zinc-blende boron nitride, interstitial hydrogen atom (H<sub>i</sub>), charge 0, spin 1/2, about C3v symmetry, nucleus: B with 1 H at 1.31 Å and 3 N at 1.51 Å, with the most spin by DFT-HSE06 (remark: in a test radical the isotropic part was over 25% off the all-electron value) -> isotropic ¹¹B hyperfine coupling a 62.3 MHz, axial ¹¹B hyperfine coupling b (A∥ = a + 2b) 47.9 MHz